DFT results

Formula	Symmetry	Case	Theory	Remark	O 1s EB(defective) − EB(pristine) in the initial-state picture for an atom 1.8 Å from the defect centre [eV]	Initial-state O 1s ΔBE referenced to the defect-free host (1 atom, distance to defect center 1.9 Å, algebraic minimum over 2 nonequivalent sites at that distance) [eV]	O 1s BE(defective) − BE(pristine), initial state only, single atom, higher-valued of 2 kinds of site at 1.9 Å from the defect centre [eV]	O 1s EB(defective) − EB(pristine) in the initial-state picture for an atom 3.0 Å from the defect centre [eV]	O 1s EB(defective) − EB(pristine) in the initial-state picture for an atom 3.2 Å from the defect centre [eV]	O 1s EB(defective) − EB(pristine) in the initial-state picture for an atom 3.3 Å from the defect centre [eV]
α-quartz SiO2	P3221	C on Si's site next to N on O's site, charge -1	r²SCAN	such values missed their lab check	-1.05	-1.28	-1.20	-1.18	-0.85	-1.25